Formula & Symmetry & Functional & Remark & Result \\
\hline
Sr₂CoSi₂O₇ & P4̄2₁m, tetragonal & r2SCAN+U and HSE06 & signs depend on the cell's orientation & e14 component of the piezoelectric stress tensor 0.04 C/m2; e36 component of the piezoelectric stress tensor -0.10 C/m2 \\
CaGe₂VO₇ & C2, monoclinic & r2SCAN+U and HSE06 & signs depend on the cell's orientation & e34 component of the piezoelectric stress tensor -1.36 C/m2; e36 component of the piezoelectric stress tensor 0.29 C/m2 \\
La3AlSe6 & Cmc21 & r2SCAN+rVV10 and r2SCAN & signs depend on the cell's orientation & e15 component of the piezoelectric stress tensor 0.05 C/m2; e24 component of the piezoelectric stress tensor -0.04 C/m2; e31 component of the piezoelectric stress tensor -0.06 C/m2; e32 component of the piezoelectric stress tensor -0.14 C/m2; e33 component of the piezoelectric stress tensor -0.05 C/m2 \\
LiBaAs & P6̄m2, hexagonal & r2SCAN+rVV10 and r2SCAN & signs depend on the cell's orientation & e22 component of the piezoelectric stress tensor -0.30 C/m2 \\
RbClO3 & R3m & r2SCAN meta-GGA & signs depend on the cell's orientation & e15 component of the piezoelectric stress tensor -0.11 C/m2; e22 component of the piezoelectric stress tensor 0.05 C/m2; e31 component of the piezoelectric stress tensor -0.09 C/m2; e33 component of the piezoelectric stress tensor -0.38 C/m2 \\
MgPt3(SO4)6 & R3 & r2SCAN and HSE06 & signs depend on the cell's orientation & e11 component of the piezoelectric stress tensor 0.08 C/m2; e14 component of the piezoelectric stress tensor -0.05 C/m2; e15 component of the piezoelectric stress tensor -0.06 C/m2; e22 component of the piezoelectric stress tensor -0.01 C/m2; e31 component of the piezoelectric stress tensor 0.02 C/m2; e33 component of the piezoelectric stress tensor 0.26 C/m2 \\
BaZrGe₃O₉ & P6̄c2, hexagonal & r2SCAN meta-GGA & signs depend on the cell's orientation & e22 component of the piezoelectric stress tensor 0.05 C/m2 \\
AlMo4S8 & F-43m & r2SCAN and HSE06 & signs depend on the cell's orientation & e14 component of the piezoelectric stress tensor 0.00 C/m2 \\
Cd₂OS & Cm, monoclinic & r2SCAN meta-GGA & signs depend on the cell's orientation & e11 component of the piezoelectric stress tensor 0.51 C/m2; e12 component of the piezoelectric stress tensor -0.36 C/m2; e13 component of the piezoelectric stress tensor -0.44 C/m2; e15 component of the piezoelectric stress tensor 0.23 C/m2; e24 component of the piezoelectric stress tensor -0.57 C/m2; e26 component of the piezoelectric stress tensor -0.26 C/m2 \\
SrIr₂P₂ & P3₂21, trigonal & r2SCAN meta-GGA & signs depend on the cell's orientation & e11 component of the piezoelectric stress tensor 0.99 C/m2; e14 component of the piezoelectric stress tensor -0.60 C/m2 \\
Ba₃NbO₆ & P1, triclinic & r2SCAN and HSE06 & signs depend on the cell's orientation & e31 component of the piezoelectric stress tensor 0.04 C/m2; e32 component of the piezoelectric stress tensor -0.12 C/m2; e33 component of the piezoelectric stress tensor -0.17 C/m2; e34 component of the piezoelectric stress tensor -0.15 C/m2; e35 component of the piezoelectric stress tensor 0.05 C/m2; e36 component of the piezoelectric stress tensor 0.06 C/m2 \\
LaYCu₂O₂Se₂ & P4mm, tetragonal & r2SCAN meta-GGA & signs depend on the cell's orientation & e15 component of the piezoelectric stress tensor -0.62 C/m2; e31 component of the piezoelectric stress tensor -0.30 C/m2; e33 component of the piezoelectric stress tensor 0.03 C/m2 \\
Cr3B7O13Cl & F-43c & r2SCAN+U and HSE06 & signs depend on the cell's orientation & e14 component of the piezoelectric stress tensor 1.02 C/m2 \\
magnesium sulfide & P6₃mc, hexagonal & r2SCAN meta-GGA & signs depend on the cell's orientation & e15 component of the piezoelectric stress tensor -0.18 C/m2; e31 component of the piezoelectric stress tensor -0.20 C/m2; e33 component of the piezoelectric stress tensor 0.43 C/m2 \\
InSnF₃ & Cm, monoclinic & r2SCAN+rVV10 and r2SCAN & signs depend on the cell's orientation & e31 component of the piezoelectric stress tensor -0.16 C/m2; e32 component of the piezoelectric stress tensor 0.06 C/m2; e33 component of the piezoelectric stress tensor 0.31 C/m2; e35 component of the piezoelectric stress tensor -0.56 C/m2 \\
ε-vanadyl phosphate & Cc, monoclinic & r2SCAN meta-GGA & signs depend on the cell's orientation & e11 component of the piezoelectric stress tensor 0.25 C/m2; e12 component of the piezoelectric stress tensor -0.05 C/m2; e13 component of the piezoelectric stress tensor 0.16 C/m2; e15 component of the piezoelectric stress tensor 0.36 C/m2; e24 component of the piezoelectric stress tensor 0.04 C/m2; e26 component of the piezoelectric stress tensor 0.01 C/m2 \\